DFT results

| Formula | System | Functional | Remark | Result |
|---|---|---|---|---|
| t-phase ZrO2 (P42/nmc) with 6.25% Lu (cation-site basis) and 1.56% compensating O vacancies (O-site basis) | in-plane cell vectors of the polar phase's (001) plane scaled by -2% biaxial strain, own orientation of lowest energy, one special quasi-random Zr30Lu2O63 cell | LDA | the same calculation in r2SCAN+rVV10 missed its lab check | tr(ε^S)/3 (static, relative) 32.6; ε⊥ at constant strain (4-fold axis in-plane) 39.0; smallest eigenvalue of the static εr tensor at zero strain change 22.3; intermediate principal low-frequency dielectric constant at constant strain, ionic plus electronic 35.7; greatest principal value of the static relative permittivity tensor at zero strain change 39.7 |
| tetragonal (P42/nmc) HfO2 with Sc on 6.25% of the cation sites and compensating vacancies on 1.56% of the O sites | clamped to the polar phase's (001) plane at -3% biaxial strain, in its own lowest orientation, one quasi-random Hf30Sc2O63 cell | PBEsol | the same calculation in r2SCAN+rVV10 missed its lab check | tr(ε^S)/3 (static, relative) 47.8; zero-frequency relative permittivity along the film normal at constant strain, with the tetrad axis parallel to the normal 18.7; smallest eigenvalue of the static εr tensor at zero strain change 18.7; intermediate principal low-frequency dielectric constant at constant strain, ionic plus electronic 55.4; greatest principal value of the static relative permittivity tensor at zero strain change 69.3 |
| HfO2 in space group Pca2₁ (No. 29) | (001) film, εxx = εyy = +3% | LDA | not checked against measurements | tr(ε^S)/3 (static, relative) 24.6; ε⊥ (static, normal to the film plane, fixed strain) 23.7; average ion-clamped dielectric constant ε∞ 5.15; static dielectric constant for E ∥ a (long axis), clamped cell 21.1; strain-clamped static dielectric constant εbb 29.1; static dielectric tensor component ε33 at fixed strain, with 3 along the polar axis c 23.7 |
| Al-substituted m-phase Hf0.5Zr0.5O2 (P21/c) with an Al cation fraction of 6.25% and a compensating O-vacancy fraction of 1.56% | fully relaxed Hf15Zr15Al2O63 supercell, one special quasi-random structure | r2SCAN+rVV10 | - | tr(ε^S)/3 (static, relative) 18.0; smallest eigenvalue of the static εr tensor at zero strain change 15.1; intermediate principal low-frequency dielectric constant at constant strain, ionic plus electronic 18.5; greatest principal value of the static relative permittivity tensor at zero strain change 20.3 |
| Cd-substituted m-phase HfO2 (P21/c) with a Cd cation fraction of 9.38% and a compensating O-vacancy fraction of 4.69% | fully relaxed Hf29Cd3O61 supercell, one special quasi-random structure | PBEsol | - | tr(ε^S)/3 (static, relative) 18.6; smallest eigenvalue of the static εr tensor at zero strain change 16.1; intermediate principal low-frequency dielectric constant at constant strain, ionic plus electronic 19.1; greatest principal value of the static relative permittivity tensor at zero strain change 20.7 |
| aluminum–titanium co-doped tetragonal ZrO2 (P42/nmc), on 12.5% and 6.25% of cation sites respectively, with 3.12% of O sites vacant as compensation | fully relaxed Zr26Al4Ti2O62 supercell, one special quasi-random structure | r2SCAN | the same calculation in r2SCAN+rVV10 missed its lab check; the tetragonal cell is distorted, and is tetragonal only on average | tr(ε^S)/3 (static, relative) 30.1; smallest eigenvalue of the static εr tensor at zero strain change 18.9; intermediate principal low-frequency dielectric constant at constant strain, ionic plus electronic 33.1; greatest principal value of the static relative permittivity tensor at zero strain change 38.4 |
| tetragonal (P42/nmc) HfO2 with uncompensated vacancies on 6.25% of the O sites | stress-free, Hf32O60 cell | LDA | the same calculation in r2SCAN+rVV10 missed its lab check; the tetragonal cell is distorted, and is tetragonal only on average; the gap is narrow, which makes responses unsure | tr(ε^S)/3 (static, relative) 40.7; smallest eigenvalue of the static εr tensor at zero strain change 23.5; intermediate principal low-frequency dielectric constant at constant strain, ionic plus electronic 39.5; greatest principal value of the static relative permittivity tensor at zero strain change 59.2 |
| Pca2₁ HfO2 with 3.12% Mg on cation sites, compensated by vacancies on 1.56% of O sites | (111) layer biaxially strained by 0%, one Hf31MgO63 quasirandom cell, no configurational averaging | LDA | not checked against measurements | tr(ε^S)/3 (static, relative) 21.0; ε⊥ (static, normal to the film plane, fixed strain) 21.2; average ion-clamped dielectric constant ε∞ 5.08; static dielectric constant for E ∥ a (long axis), clamped cell 18.8; strain-clamped static dielectric constant εbb 22.8; static dielectric tensor component ε33 at fixed strain, with 3 along the polar axis c 21.3 |
| Si:ZrO2 (monoclinic P21/c, 12.5% cation substitution, dopants clustered on adjacent sites) | fully relaxed Zr28Si4O64 supercell | HSE06 | - | tr(ε^S)/3 (static, relative) 19.0; smallest eigenvalue of the static εr tensor at zero strain change 16.5; intermediate principal low-frequency dielectric constant at constant strain, ionic plus electronic 18.3; greatest principal value of the static relative permittivity tensor at zero strain change 22.3 |
| Pca2₁ Hf0.5Zr0.5O2 with 6.25% La on cation sites, compensated by vacancies on 1.56% of O sites | (001) layer biaxially strained by +2%, one Hf15Zr15La2O63 quasirandom cell, no configurational averaging | r2SCAN | not checked against measurements | tr(ε^S)/3 (static, relative) 27.7; ε⊥ (static, normal to the film plane, fixed strain) 29.2; average ion-clamped dielectric constant ε∞ 4.80; static dielectric constant for E ∥ a (long axis), clamped cell 22.8; strain-clamped static dielectric constant εbb 31.2; static dielectric tensor component ε33 at fixed strain, with 3 along the polar axis c 29.2 |
| tetragonal (P42/nmc) ZrO2 with Si on 18.8% of the cation sites | stress-free, one quasi-random Zr26Si6O64 cell | HSE06 | the same calculation in r2SCAN+rVV10 missed its lab check; the tetragonal cell is distorted, and is tetragonal only on average | tr(ε^S)/3 (static, relative) 22.8; smallest eigenvalue of the static εr tensor at zero strain change 19.4; intermediate principal low-frequency dielectric constant at constant strain, ionic plus electronic 22.0; greatest principal value of the static relative permittivity tensor at zero strain change 27.1 |
| rutile TiO2 with 1 Mg_Ti and 1 V_O per 8-f.u. cell | lowest-energy configuration found, (001) film under +2% biaxial strain, space group P1, ideal rutile axes with a ≤ b, single domain, constant strain, 0 K | PBEsol | the same calculation in r2SCAN+rVV10 missed its lab check; functionals disagree on whether it's polar; the cell is polar, so this may be a frozen ferroelectric's response; undoped rutile TiO2 comes out much too soft | mean zero-frequency dielectric permittivity ε(0) 116; static relative permittivity along the film normal 164; a-axis static dielectric constant 86.8; εb(0) 98.7; total (ionic + electronic) dielectric constant in the c direction 164 |
| monoclinic (P21/c) Hf0.5Zr0.5O2 with La on 6.25% of the cation sites, Ce on 3.12% of the cation sites and compensating vacancies on 1.56% of the O sites | stress-free, one quasi-random Zr15Hf14La2CeO63 cell | PBEsol | - | tr(ε^S)/3 (static, relative) 21.1; smallest eigenvalue of the static εr tensor at zero strain change 17.7; intermediate principal low-frequency dielectric constant at constant strain, ionic plus electronic 22.0; greatest principal value of the static relative permittivity tensor at zero strain change 23.5 |
| Ruddlesden-Popper Ca2HfO4 | (001) film at +2% biaxial strain, space group Pbca, the ideal Ruddlesden-Popper cell's axes a ≤ b, single domain at 0 K and fixed strain | PBEsol | not checked against measurements | mean zero-frequency dielectric permittivity ε(0) 21.6; static relative permittivity along the film normal 13.6; a-axis static dielectric constant 25.6; εb(0) 25.6; total (ionic + electronic) dielectric constant in the c direction 13.6 |
| rutile TiO2/ZrO2 (100) superlattice | 2 and 2 cation planes in turn, stress-free, space group Pc, the ideal rutile cell's axes, single domain at 0 K and fixed strain | PBEsol | the same calculation in r2SCAN+rVV10 missed its lab check; the cell is polar, so this may be a frozen ferroelectric's response; undoped rutile TiO2 comes out much too soft | mean zero-frequency dielectric permittivity ε(0) 42.9; static εr normal to the layers 45.1; a-axis static dielectric constant 45.1; εb(0) 48.9; total (ionic + electronic) dielectric constant in the c direction 34.8 |
| t-phase ZrO2 (P42/nmc) with 6.25% Dy (cation-site basis) and 1.56% compensating O vacancies (O-site basis) | fully relaxed Zr30Dy2O63 supercell, one special quasi-random structure | r2SCAN | the same calculation in r2SCAN+rVV10 missed its lab check | tr(ε^S)/3 (static, relative) 47.1; smallest eigenvalue of the static εr tensor at zero strain change 20.7; intermediate principal low-frequency dielectric constant at constant strain, ionic plus electronic 58.6; greatest principal value of the static relative permittivity tensor at zero strain change 61.9 |